First-principles data

pyrochlore Er₂Ti₂O₇ was studied in HSE06 (remark: 4f moments left out), where its magnetic moment equals 0.0 μB/atom.
Within r2SCAN, interstitial N in FeB-type TiSi (space group Pnma) is found to have a binding energy of one added N atom of -0.46 eV, a volume that one added N atom takes up of 6.0 Å³ and a change of the cell's net moment with one N atom added of 0.00 μB.
Mg₈SnGe₇As₁₂P₄ (space group P1) was studied in r2SCANh, where its magnetic moment equals 0.0 μB/atom.
Within r2SCAN, a neutral Cu vacancy in CuSbS (space group Pnma) (Cu-rich) is found to have a formation energy of 0.3 eV.
Within r2SCAN, Pd₅HgSe (space group P4/mmm) is found to have a formation energy of -0.2 eV/atom.
Within r2SCAN, a La₅Pb₄(001) slab (space group Pnma) is found to have a surface energy of 0.8 J/m2.
Within r2SCAN+rVV10, TiS₃ (space group P2₁/m) is found to have an energy of a vacancy of S in a face of 0.35 eV.
A neutral missing Cd atom (V_Cd) in Cd₂ZnS₃ (space group Imm2) was studied in r2SCAN+rVV10, where its change of the net moment by a vacancy equals 0.00 μB.
Within r2SCAN, W₅₄N (space group P4/mmm) (no spin) is found to have a formation energy of 0.0 eV/atom.
Cu₂MgSiSeS₃ (space group Pmn2₁) was studied in an optimally tuned hybrid (PBE-based, with a spin-orbit correction), where its computed excess of the least direct gap over the band gap, by the optimally tuned hybrid equals 0.04 eV.
half-Heusler LaPtBi (space group F4̄3m) was studied in r2SCAN, where its elongation of the equilibrium shape equals 1, its flatness of the equilibrium shape equals 1, its share of the equilibrium shape on its main form of face equals 56 %, its mean surface energy of the equilibrium shape equals 0.883 J/m², its formation energy of a 5 nm particle equals -0.973 eV per atom and its sphericity of the equilibrium shape equals 0.94.
Within r2SCAN, Ba₆Ge₅N₂ (space group Pmmn) is found to have a volume of 29 Å³/atom.
zinc-blende CdTe (face: (2 1 0)) was studied in r2SCAN+rVV10, where its share of the equilibrium shape on {210} equals 0.0 %.
Within r2SCAN, a Mo₃Ni(211) slab (space group Pm3̄n) (no spin) is found to have a work function of 4.3 eV.
Experiment gives CaO (Fm-3m) a shear modulus of 76.1 GPa (lime, polycrystal, 298 K, 98% dense, ultrasonic interferometry) and a Young's modulus of 181 GPa (polycrystal, 273 K). Within r2SCAN+U, B1 CaO is found to have a shear modulus of 82 GPa and a Young's modulus of 200 GPa.
CaBi3O6 (space group C2/c) was studied in r2SCAN+rVV10, where its density equals 7.81 g/cm³, its energy above competing phases equals 69 meV/atom and its cohesive energy equals 4.34 eV/atom.
Within the filling of voids (r2SCAN), Cu2Al2SeS3 (space group C2) (element: Cu) is found to have a Cu atoms taken up per formula unit of 2.
Rb₄AuI₃ (space group Cmmm) was studied in r2SCAN+rVV10, where its bulk modulus equals 13 GPa.
Within r2SCAN, the (001) surface of Ta4Co4Si7 (space group I4/mmm) (slab: large) is found to have an adsorption energy of F by r2SCAN of -1.79 eV.
Within r2SCAN, SbB3O6 (space group C2) is found to have a formation energy of -2.3 eV/atom.
Within r2SCAN, a La₃IrCd₃(110) slab (space group Fd3̄m) is found to have a surface energy of 0.9 J/m2.
The (41-50) surface of Fe12Rh (space group R-3) was studied in r2SCAN, where its work function equals 4.6 eV.
Ni3Ga7 (space group Im-3m) was studied in r2SCAN, where its energy of the cheapest swap of two unlike atoms equals 1.71 eV.
Within r2SCAN, Mn₃Ni₅ (space group Cmmm) is found to have an elongation of the equilibrium shape of 1, a flatness of the equilibrium shape of 1.03, a mean surface energy of the equilibrium shape of 2.283 J/m², a formation energy of a 5 nm particle of -0.013 eV per atom and a sphericity of the equilibrium shape of 0.95.
Within HSEsol, RuIn₃₂As₇P₂₄ (space group P1) is found to have a computed band gap of 1.4 eV.
a Zr₅N₂(711̄) slab (space group C2/c) was studied in r2SCAN, where its surface energy equals 2.0 J/m2.
Within r2SCAN, a Zr₄CuO₂(130) slab (space group Cmcm) is found to have a surface energy of 1.6 J/m2.
TiVGeC (space group P3̄m1) was studied in r2SCAN, where its magnetic moment equals 0.0 μB/atom.
Within HSE06+D3, K2NaBP2 (space group C2/m) is found to have a formation energy of -0.5 eV/atom.
Within HSE06, TiNF (space group Pmmn) is found to have a computed band gap of 1.8 eV.
Within r2SCAN, Fe₆GaAl₅ (space group C2/m) is found to have a volume of 13 Å³/atom.
Within r2SCAN, a NbW₇(112) slab (space group P4/mmm) is found to have a surface energy of 3.4 J/m2.